compound & space group & system & method & remark & surface energy [J/m²] \\
\hline
Cs$_{3}$Ag$_{2}$ & C2/m & (11-5) surface & DFT-PBEsol & - & 0.15 \\
HfTi$_{3}$Nb$_{2}$Mo$_{2}$ & R3m & (10-17) surface & DFT-r2SCAN & - & 2.27 \\
PdCu$_{3}$Be$_{4}$ & I4/mmm & (100) surface & DFT-r2SCAN & - & 1.85 \\
VO2 & P42nm & (110) surface & DFT-r2SCAN & - & 0.39 \\
Zr$_{2}$N & P4$_{2}$/mnm & (301) surface & DFT-r2SCAN & - & 2.21 \\
K$_{2}$Ge$_{2}$O$_{3}$ & I2$_{1}$3 & (110) surface & DFT-r2SCAN & may be polar & 0.56 \\
Cr$_{4}$C$_{3}$N & P-6m2 & (10-10) surface, treated as non-magnetic & DFT-r2SCAN & - & 3.45 \\
CaLaNd2Te4 & P4/mmm & (001) surface & DFT-r2SCAN & - & 0.44 \\
Tb$_{4}$Hf$_{3}$O$_{12}$ & P-1 & (01-4) surface & DFT-r2SCAN & - & 1.01 \\
Li$_{5}$TaO$_{5}$ & C2/m & (010) surface & DFT-r2SCAN & - & 0.72 \\
InAlO$_{3}$ & Pna2$_{1}$ & (011) surface & DFT-r2SCAN & - & 1.13 \\
La$_{3}$CuAs$_{2}$Te$_{2}$ & Fdd2 & (100) surface & DFT-r2SCAN & - & 0.75 \\